{"formula": "reaction Ni(dmap)2(g) + 2 AlH(CH3)2(g) → Ni(s) + 2 Al(dmap)(CH3)2(g) + H2(g)", "case": "dmap: 1-dimethylamino-2-propoxide", "xc": "ωB97M(2) with measured sublimation enthalpies", "remark": "the same calculation in ωB97M-V missed its lab check", "ΔH_rxn(298 K) [eV]": -4.35}